Computed values

TcI4 (space group P2/c)
functional: r²SCAN+rVV10
spacing between the uppermost valence band and the next one of like spin: 0.00 eV

LiInCr$_{4}$O$_{8}$ (space group F$\bar{4}$3m)
functional: r²SCAN+U
spacing between the uppermost valence band and the next one of like spin: 0.00 eV

CrTa$_{3}$(PO$_{4}$)$_{6}$ (space group R3)
functional: r²SCAN+U
spacing between the uppermost valence band and the next one of like spin: 0.00 eV
magnitude of the VBM offset between spin channels: 0.83 eV

Ba2MnHfTe5 (space group Cmc21)
functional: r²SCAN+rVV10
spacing between the uppermost valence band and the next one of like spin: 0.03 eV

V$_{3}$TeCl$_{7}$ (space group P3m1)
functional: r²SCAN+U+rVV10
spacing between the uppermost valence band and the next one of like spin: 0.01 eV

GaCrMoO6 (space group P42nm)
functional: r²SCAN+U
spacing between the uppermost valence band and the next one of like spin: 0.00 eV

Li2MgRuO4 (space group P2/m)
functional: DFT (r2SCAN)
spacing between the uppermost valence band and the next one of like spin: 0.61 eV

Rb$_{2}$EuGaSi$_{4}$O$_{12}$ (space group C2/c)
functional: DFT (r2SCAN)
spacing between the uppermost valence band and the next one of like spin: 0.00 eV
magnitude of the VBM offset between spin channels: 0.70 eV

colquiriite-type LiCaNiF$_{6}$
functional: r²SCAN+U
spacing between the uppermost valence band and the next one of like spin: 0.00 eV

MnGeOTe (space group P2$_{1}$/m)
functional: DFT (r2SCAN)
spacing between the uppermost valence band and the next one of like spin: 0.15 eV

Li$_{4}$CoFeO$_{6}$ (space group P1)
functional: r²SCAN+U
spacing between the uppermost valence band and the next one of like spin: 0.56 eV

Ag$_{3}$AuIn$_{3}$O$_{8}$ (space group P$\bar{1}$)
functional: DFT (r2SCAN)
spacing between the uppermost valence band and the next one of like spin: 0.11 eV